First-principles data

Task: estimate the r²SCAN result for La4NiPt3Si4 [C2] (at 1.5 GPa) (remark: without LO-TO splitting).
Answer: top zone-centre optical mode 334 cm-1